compound & symmetry & system & functional & result \\
\hline
Al5InP2As4 & P3m1 & +2% uniaxial strain along [1-100] & r²SCAN & CBM effective mass 0.34 m_0 \\
C$_5$H$_{13}$O$_3$P & P2$_1$/c & - & r2SCAN+rVV10 & calculated bandgap 5.36 eV \\
Ti$_4$CuAl$_5$ & P4/mmm & - & GGA-PBEsol & density of states N(E) averaged over approximately E$_F$ ± 0.2 eV 0.740 states/eV per atom \\
Ba$_2$Bi$_2$O$_7$ & C2/m & - & rMS-RPBEl & calculated bandgap 1.50 eV \\
Pd$_4$FeNi$_4$ & I4/mmm & - & EV93 & magnetic moment 0.80 Bohr magnetons per atom \\
ZrTaFe$_3$Co & R3m & - & PBEsol+DMFT & highest long-lived on-site d-electron moment in the paramagnetic (PM) phase 0.664 μB; maximum instantaneous local moment of a d shell 1.913 μB; quasiparticle mass renormalisation 1.780 \\
Hf3Ta2WN6 & P3m1 & +3% uniaxial strain along [11-20] & r²SCAN & n at 589 nm 2.912; n at 193 nm 2.523 \\
Zr$_4$Ni$_5$Ag$_3$Sn$_4$ & P$\bar{4}$3m & - & PET-OMat-S (machine-learned potential) & ΔE$_f$ -0.30 eV/atom \\